Simulation summary

We ran HSE06@PBE on Li4PH(001) in I41/a, tetragonal (12.1-Å-thick slab) and found that its electron affinity is 1.8 eV.
Experiment gives HfO2 (phase not stated) an electron affinity of 2.5 eV. We ran PBEsol on monoclinic HfO2(001) (10.3-Å-thick slab) and found that its electron affinity is 3.5 eV.
We ran r2SCAN on MgCd2S3(100) in Pmn21, orthorhombic (4.1-Å-thick slab) and found that its electron affinity is 3.5 eV.
When GeSiN2O(100) in P21, monoclinic (14.4-Å-thick slab) is calculated with r²SCAN+rVV10, the electron affinity is 3.5 eV.